DFT results

Q: What does LAK on r²SCAN geometries give for an O atom (bonded to 2 In and 1 Zn; 3.60 Å from the defect) at interstitial H (charge -1; as a hydroxyl; nearest metals Zn at 2.2 Å, Zn at 2.4 Å, In at 2.8 Å, Ga at 2.9 Å and Zn at 3.1 Å) in InGaZnO4 with an amorphous structure (remark: such values missed their lab check; a learned potential made the glass; metals trap two of the electrons, and in HSE06 such forms are almost never as stable as charge +1; includes a lasting rearrangement of the glass)?
A: The ¹⁷O quadrupole coupling constant (C_Q) is 3.97 MHz.

Q: What does HSE06 on r²SCAN geometries give for an O atom (bonded to 3 In; 2.46 Å from the defect) at interstitial H (charge -1; as a hydroxyl; nearest metals In at 2.6 Å, In at 2.7 Å, In at 2.7 Å, In at 3.2 Å and In at 3.2 Å) in amorphous In2O3 (remark: such values missed their lab check; a learned potential made the glass; it may ionize in a larger cell; metals trap two of the electrons, and in HSE06 such forms are almost never as stable as charge +1; includes a lasting rearrangement of the glass)?
A: The ¹⁷O quadrupole coupling constant (C_Q) is 2.91 MHz.

Q: What does r²SCAN with semicore states give for an O atom (bonded to 2 In and 1 Ga at 1.80 to 2.13 Å) in amorphous In-Ga-O with In:Ga = 1:5 (defect-free, quenched sample 2) (remark: such values missed their lab check; a learned potential made the glass)?
A: The ¹⁷O quadrupole coupling constant (C_Q) is 5.87 MHz.

Q: What does r2SCAN meta-GGA give for an O atom (bonded to 3 In and 1 Ga; to 2 In and 1 Ga without the defect; 2.76 Å from the defect) at interstitial H (charge -1; as H on metal; nearest metals In at 1.9 Å, In at 2.0 Å, Ga at 3.2 Å, Ga at 3.3 Å and In at 3.3 Å) in amorphous oxide with a metal composition of In:Ga:Zn = 2:1:1 (remark: such values missed their lab check; a learned potential made the glass; usually not the lowest form at this charge)?
A: The ¹⁷O quadrupole coupling constant (C_Q) is 3.08 MHz and the EFG asymmetry parameter η is 0.80.

Q: What does HSE06 on r²SCAN geometries give for an O atom (neighbours In at 2.11 Å (which has 5 O), In at 2.12 Å (6 O), In at 2.14 Å (6 O); 2.59 Å from the defect) at interstitial H (charge -1; as H on metal; nearest metals Zn at 1.8 Å, In at 2.0 Å, In at 2.1 Å, Zn at 3.2 Å and In at 3.3 Å) in amorphous In-Ga-Zn oxide (In:Ga:Zn = 10:1:1) (remark: such values missed their lab check; a learned potential made the glass; usually not the lowest form at this charge)?
A: The ¹⁷O quadrupole coupling constant (C_Q) is 3.26 MHz and the EFG asymmetry parameter η is 0.69.

Q: What does r2SCAN meta-GGA give for an O atom (bonded to 3 In and 1 Ga; 2.98 Å from the defect) at interstitial H (charge -1; as H on metal; nearest metals Ga at 1.7 Å, In at 2.0 Å, Ga at 3.3 Å, In at 3.3 Å and In at 3.4 Å) in amorphous In-Ga oxide (In:Ga = 1:1) (remark: such values missed their lab check; a learned potential made the glass; usually not the lowest form at this charge)?
A: The ¹⁷O quadrupole coupling constant (C_Q) is 3.68 MHz and the EFG asymmetry parameter η is 0.79.

Q: What does r2SCAN meta-GGA give for an O atom (bonded to 2 In and 2 Zn; 2.46 Å from the defect) at an O vacancy holding one H (charge -1; as H on metal; the missing O was bonded to 2 In and 1 Zn; nearest metals In at 1.7 Å, In at 2.1 Å, Zn at 2.1 Å, In at 3.4 Å and In at 3.5 Å) in amorphous oxide with a metal composition of In:Ga:Zn = 4:2:3 (remark: such values missed their lab check; a learned potential made the glass; metals trap two of the electrons, and in HSE06 such forms are almost never as stable as charge +1)?
A: The ¹⁷O quadrupole coupling constant (C_Q) is 3.03 MHz and the EFG asymmetry parameter η is 0.55.

Task: estimate the HSE06 on r²SCAN geometries result for an O atom (bonded to 3 In at 2.04 to 2.16 Å) in amorphous In-Ga-Zn oxide (In:Ga:Zn = 3:1:1) (defect-free, quenched sample 3) (remark: such values missed their lab check; a learned potential made the glass).
Answer: ¹⁷O quadrupole coupling constant (C_Q) 3.13 MHz